Simulation summary

crystal	space group	case	method	E<sub>vac</sub> − E<sub>VBM</sub> [eV]
RhSbS<sub>3</sub>	P2<sub>1</sub>/m	2D sheet, 2L	rVV10	5.26